{"formula": "Ba2YS3", "sg": "C2/m", "case": "(010) surface, 18.9 Å film", "xc": "HSE", "calculated E_gap [eV]": 0.00}
{"formula": "LuClBr2", "sg": "C2/m", "xc": "HSE12s", "calculated E_gap [eV]": 5.38}
{"formula": "ScZnSn", "sg": "Pnma", "case": "(010) surface, 6.4 Å film", "xc": "r²SCAN", "mean nearest-neighbour distance [angstrom]": 2.809, "film thickness t from the outermost nuclear positions [angstrom]": 4.839, "shortest interatomic distance d_min [angstrom]": 2.689}
{"formula": "Ca2CdSb2", "sg": "Cmc21", "case": "(010) surface, 8.6 Å film", "xc": "PBEsol+D3(BJ)", "E_vac − E_CBM [eV]": 2.81}
{"formula": "tetragonal Ag1 Pt6 Zr1", "sg": "P4/mmm, no. 123", "xc": "HISS", "DOS within ~0.4 eV of EF [states/eV per atom]": 0.596}
{"formula": "orthorhombic Sc3 Se1", "sg": "Cmcm, no. 63", "case": "(001) facet, 8.5 Å thin film", "xc": "r²SCAN", "mean nearest-neighbour distance [angstrom]": 2.763, "film thickness t from the outermost nuclear positions [angstrom]": 7.508, "shortest interatomic distance d_min [angstrom]": 2.729}
{"formula": "monoclinic Ag8 Au1 Pt2", "sg": "C2/m, no. 12", "case": "(100) facet, 7.0 Å thin film", "xc": "GGA-PBEsol", "surface energy σ [J/m²]": 1.74}
{"formula": "tetragonal La1 Pt2 Zn4", "sg": "P42/mnm, no. 136", "xc": "GGA-PBEsol", "remark": "without LO-TO splitting", "top zone-centre optical mode [cm-1]": 202}
{"formula": "triclinic F13 S1 Sr4 Zn3", "sg": "P1, no. 1", "case": "dopants far apart", "xc": "HSE", "remark": "doubtful", "calculated max. energy gap near EF [eV]": 4.328}
{"formula": "NiAs-type AlP", "sg": "P63/mmc", "xc": "N12-SX", "DOS within ~0.4 eV of EF [states/eV per atom]": 0.101}
{"formula": "orthorhombic Be1 Br3 Cs1", "sg": "Cmc21, no. 36", "case": "substitutional Se on the Br site (Se_Br) (next to 2 Be), 1 out of 18", "xc": "GGA-PBEsol", "net μ_spin per cell [Bohr magnetons]": 1.001, "maximum site-projected spin moment [Bohr magnetons]": 0.438}
{"formula": "hexagonal Ge1 La2 Ni3", "sg": "P-6m2, no. 187", "case": "(11-20) facet, 8.2 Å thin film", "xc": "HISS", "calculated E_gap [eV]": 0.00}
{"formula": "hexagonal Fe1 N3 Sr3", "sg": "P63/m, no. 176", "case": "substitutional Ba on the Sr site (Ba_Sr), 1 out of 12", "xc": "GGA-PBEsol", "DOS within ~0.4 eV of EF [states/eV per atom]": 0.351, "net μ_spin per cell [Bohr magnetons]": 0.026, "maximum site-projected spin moment [Bohr magnetons]": 1.442}
{"formula": "orthorhombic Cd1 S1 Te3 Zn3", "sg": "Pmm2, no. 25", "case": "neutral antisite S on the Te sublattice (S_Te) (next to 1 Cd and 3 Zn), relative to the pure elements, supercell of 32 atoms", "xc": "SevenNet-0 (machine-learned potential)", "formation energy E_f [eV]": -0.37}
{"formula": "trigonal Au1 Sb1 Sn1", "sg": "P3m1, no. 156", "case": "neutral Au vacancy defect (Vac_Au), 27-atom supercell", "xc": "r2SCAN+SOC", "DOS within ~0.4 eV of EF [states/eV per atom]": 0.499}
{"formula": "orthorhombic Al2 B2 Ga1 N2 P3", "sg": "Imm2, no. 44", "xc": "r²SCAN", "remark": "doubtful: the cell and its end members may not have kept one structure", "alloy formation enthalpy from the Imm2 parent compounds GaAl2B2N5 and GaAl2B2P5 [meV per atom]": 427.0}